Calculated properties

polar orthorhombic (Pca21) HfO2 with La on 3.12% of the cation sites, Sc on 3.12% of the cation sites and compensating vacancies on 1.56% of the O sites (stress-free, one quasi-random Hf30LaScO63 cell) was studied in GGA-PBEsol (remark: not checked against measurements), where its cell length a equals 5.237 angstrom, its cell length b equals 5.024 angstrom and its c-axis lattice constant equals 5.065 angstrom. Within r2SCAN meta-GGA, Si-vacancy-assisted migration of Si-site As in diamond cubic silicon (Fd-3m) (path: the lowest for long-range travel, charge -1) (remark: a change of spin could lower the barrier; this method missed its lab check) is found to have an activation volume for migration (positive when the barrier increases with pressure) of -11.0 Å³, a dE_m/dε for in-plane biaxial strain, (001) plane (ε > 0 in tension, min. over orientations) of 61 meV/%, a biaxial strain sensitivity of the activation energy for migration, (001) plane, tension positive, signed maximum over orientations of 104 meV/%, a minimum strain derivative of the migration barrier over orientations, uniaxial stress along [110] (tensile strain positive) of -39 meV/% and a maximum strain derivative of the migration barrier over orientations, uniaxial stress along [110] (tensile strain positive) of 96 meV/%. Within r2SCAN+rVV10, the reaction O-H* + MoO2Cl2 → O-MoO2Cl* + HCl at a full inhibitor layer of pivalic acid (bound by tBuCOOH + OH* → C5H9O2* + H2O; 2.8 per nm²) on amorphous SiO2 with 4.1 OH per 100 Å² of surface (1.45 nm² cell) (remark: one patch of a glass that a learned potential made; the slab has a lower form) is found to have a transition-state Bader charge of the reacting O atom of -1.43 e, a transition-state Bader charge of the reacting H atom of 0.51 e, a transition-state Bader charge of the reacting Mo atom of 2.61 e and a transition-state Bader charge of the reacting Cl atom of -0.54 e. hydrogen interstitial defect in a-In-Zn-O, In/Zn = 1/3 (153-atom sample no. 5, Fermi level at the conduction band minimum, against ½H2) was studied in HSE06 (relaxed in HSE06) (remark: a learned potential made the glass; not checked against measurements), where its ΔEf of the most stable configuration among the sites, q = +1 equals -1.27 eV, its energy of formation at the most favourable site (charge -1, only the hydride included at -1) equals 1.14 eV and its formation energy E_f at the most favorable site for OH with two neighboring trapped electrons at charge -1 equals 0.31 eV. Within r2SCAN meta-GGA, H_i near the a-HfO2/a-InGa3Zn2O8 interface (6.3 Å into the amorphous InGa3Zn2O8 from interface 1, bonded to 1 O at charge +1, bonded to 1 Ga + 1 Zn at charge -1) (remark: one site in one model; one charge is only metastable; includes a wider rearrangement of the stack; not converged with the cell's size; the same calculation in HSE06 missed its lab check) is found to have a defect level (+1/-1) above EV of a-InGa3Zn2O8 of 2.76 eV. the gas-phase reaction Al(CH3CH(CH3)O)(CH3)2 + Si(O)(OSiH3)2 → Al(OSi(CH3)(OSiH3)2)(CH3CH(CH3)O)(CH3) (second reactant: a molecular model of a silanone, which is an Si=O; surface modeled: silica) was studied in ωB97M-V//ωB97X-D3(BJ) (remark: not checked against measurements; the new group bends back onto the metal, which a surface may not allow), where its enthalpy change from reactants to products at 298 K equals -371.9 kJ mol⁻¹, its ΔGr at 1 bar and 100 °C equals -282.2 kJ mol⁻¹, its ΔGr at 1 bar and 200 °C equals -259.2 kJ mol⁻¹, its ΔGr at 1 bar and 300 °C equals -236.5 kJ mol⁻¹ and its ΔGr at 1 bar and 400 °C equals -214.1 kJ mol⁻¹. A Zn atom (bonded to 4 O; 3.11 Å from the defect) at an O vacancy holding one H (charge -1; as H on metal; the missing O was bonded to 3 In; nearest metals In at 1.7 Å, In at 2.1 Å, In at 2.3 Å, Ga at 3.0 Å and Zn at 3.1 Å) in amorphous In-Ga-Zn oxide (In:Ga:Zn = 4:2:3) was studied in LAK on r2SCAN geometries (remark: such values missed their lab check; a learned potential made the glass; it may ionize in a larger cell; metals trap two of the electrons, and in HSE06 such forms are almost never as stable as charge +1), where its ⁶⁷Zn quadrupolar coupling constant C_Q equals 25.6 MHz. Within optB88-vdW//rev-vdW-DF2, the rearrangement of Ti(NH3)I4* into Ti(NH2)(HI)I3* on the N/Ti termination of TiN(100) (remark: the same calculation in rev-vdW-DF2 missed its lab check; further bonds break past the saddle; the top lies below the separated reactants or products) is found to have an Ea from the adsorbed reactant of 1.39 eV.